Calculations on Nb$_{2}$ZrYGe$_{2}$ in P4mm with optB86b-vdW yield a formation enthalpy of -0.68 eV per atom.
With TM, we obtain for Cd$_{5}$BeSe$_{2}$Te$_{4}$ in P3m1 a formation enthalpy of -0.34 eV per atom.